Crystal  Case  Method  Remark  Result
a-InGaZnO (In:Ga:Zn = 3:1:1)  O atom (bonded to 1 In, 1 Ga and 1 Zn; 2.78 Å from the defect) at an O vacancy (charge +2; the missing O was bonded to 2 In and 2 Zn; nearest metals In at 2.0 Å, In at 2.2 Å, Zn at 2.6 Å, Zn at 2.9 Å and Zn at 3.1 Å)  DFT (r2SCAN)  such values missed their lab check; a learned potential made the glass; includes a lasting rearrangement of the glass; the sign means little, as η is near 1  ¹⁷O quadrupole coupling C_Q (eQV_zz/h) 4.42 MHz; asymmetry η$_Q$ of the quadrupole coupling tensor 0.90
a-InGaZnO (In:Ga:Zn = 2:3:1)  O atom (bonded to 3 In; to 4 In without the defect; 3.41 Å from the defect) at an O vacancy (charge 0; the missing O was bonded to 1 In and 2 Ga; nearest metals Ga at 1.6 Å, In at 1.7 Å, Ga at 2.8 Å, Ga at 3.2 Å and Ga at 3.6 Å)  LAK on r2SCAN geometries  such values missed their lab check; a learned potential made the glass; includes a lasting rearrangement of the glass  ¹⁷O quadrupole coupling C_Q (eQV_zz/h) 1.75 MHz
amorphous In-Zn oxide (In:Zn = 1:5)  O atom (bonded to 1 In and 3 Zn; 3.60 Å from the defect) at interstitial H (charge -1; as H on metal; nearest metals Zn at 1.7 Å, Zn at 1.7 Å, Zn at 2.6 Å, In at 2.6 Å and In at 3.3 Å)  HSE06 on r2SCAN geometries  such values missed their lab check; a learned potential made the glass; usually not the lowest form at this charge  ¹⁷O quadrupole coupling C_Q (eQV_zz/h) 2.82 MHz
a-InGaZnO (In:Ga:Zn = 2:1:2)  O atom (bonded to 1 In, 1 Ga and 1 Zn at 1.83 to 2.11 Å), pristine structure from quench run 6  DFT (r2SCAN)  such values missed their lab check; a learned potential made the glass  ¹⁷O quadrupole coupling C_Q (eQV_zz/h) 4.52 MHz; asymmetry η$_Q$ of the quadrupole coupling tensor 0.54
amorphous gallium zinc oxide with an atomic Ga:Zn ratio of 5:1  O atom (bonded to 3 Ga at 1.84 to 1.98 Å), pristine structure from quench run 5  DFT (r2SCAN)  such values missed their lab check; a learned potential made the glass; the sign means little, as η is near 1  ¹⁷O quadrupole coupling C_Q (eQV_zz/h) 4.49 MHz; asymmetry η$_Q$ of the quadrupole coupling tensor 0.90
a-InGaZnO (In:Ga:Zn = 10:1:1)  O atom (bonded to 3 In; to 4 In without the defect; 2.51 Å from the defect) at an O vacancy holding two H (charge +2; as one H on metal and a hydroxyl; the missing O was bonded to 2 In and 1 Ga; nearest metals Ga at 1.8 Å, In at 2.0 Å, In at 2.3 Å, In at 3.2 Å and In at 3.5 Å)  LAK on r2SCAN geometries  such values missed their lab check; a learned potential made the glass  ¹⁷O quadrupole coupling C_Q (eQV_zz/h) 5.02 MHz
a-InGaZnO (In:Ga:Zn = 5:1:6)  O atom (bonded to 1 Ga and 2 Zn; 3.52 Å from the defect) at interstitial H (charge +1; as a hydroxyl; nearest metals Zn at 2.5 Å, Zn at 2.5 Å, Zn at 2.5 Å, Zn at 2.6 Å and Zn at 2.8 Å)  LAK on r2SCAN geometries  such values missed their lab check; a learned potential made the glass; includes a lasting rearrangement of the glass  ¹⁷O quadrupole coupling C_Q (eQV_zz/h) 4.90 MHz
a-InGaZnO (In:Ga:Zn = 1:2:1)  O atom (bonded to 1 Ga and 3 Zn; 3.68 Å from the defect) at an O vacancy (charge +2; the missing O was bonded to 1 In, 2 Ga and 1 Zn; nearest metals In at 2.2 Å, Ga at 2.3 Å, Ga at 2.3 Å, Zn at 2.4 Å and Ga at 3.2 Å)  LAK on r2SCAN geometries  such values missed their lab check; a learned potential made the glass; includes a lasting rearrangement of the glass  ¹⁷O quadrupole coupling C_Q (eQV_zz/h) -3.23 MHz
amorphous In-Zn oxide (In:Zn = 2:1)  O atom (neighbours In at 2.07 Å (which has 6 O), In at 2.17 Å (6 O), In at 2.18 Å (5 O), In at 2.30 Å (5 O); 3.93 Å from the defect) at an O vacancy holding one H (charge -1; as H on metal; the missing O was bonded to 4 In; nearest metals In at 2.0 Å, In at 2.2 Å, In at 2.3 Å, In at 2.6 Å and Zn at 3.5 Å)  LAK on r2SCAN geometries  such values missed their lab check; a learned potential made the glass; it may ionize in a larger cell; metals trap two of the electrons, and in HSE06 such forms are almost never as stable as charge +1  ¹⁷O quadrupole coupling C_Q (eQV_zz/h) -2.06 MHz; asymmetry η$_Q$ of the quadrupole coupling tensor 0.60
amorphous indium gallium oxide with an atomic In:Ga ratio of 2:1  O atom (neighbours Ga at 1.92 Å (which has 3 O), In at 2.19 Å (6 O), In at 2.21 Å (5 O), In at 2.42 Å (6 O); 2.7 Å from the defect) at an O vacancy (charge 0; the missing O was bonded to 2 In and 2 Ga; nearest metals Ga at 1.6 Å, Ga at 1.7 Å, In at 2.6 Å, In at 2.8 Å and Ga at 3.4 Å)  DFT (r2SCAN)  such values missed their lab check; a learned potential made the glass; includes a lasting rearrangement of the glass  ¹⁷O quadrupole coupling C_Q (eQV_zz/h) -3.23 MHz; asymmetry η$_Q$ of the quadrupole coupling tensor 0.58
amorphous indium gallium oxide with an atomic In:Ga ratio of 1:5  O atom (bonded to 3 Ga at 1.86 to 2.18 Å), pristine structure from quench run 3  HSE06 on r2SCAN geometries  such values missed their lab check; a learned potential made the glass  ¹⁷O quadrupole coupling C_Q (eQV_zz/h) 5.77 MHz
amorphous In-Ga oxide (In:Ga = 1:2)  O atom (bonded to 2 In and 2 Ga; 3.02 Å from the defect) at an O vacancy holding one H (charge +1; as H on metal; the missing O was bonded to 1 In and 2 Ga; nearest metals Ga at 1.7 Å, In at 2.0 Å, Ga at 2.6 Å, Ga at 3.3 Å and In at 3.4 Å)  HSE06 on r2SCAN geometries  such values missed their lab check; a learned potential made the glass  ¹⁷O quadrupole coupling C_Q (eQV_zz/h) 1.40 MHz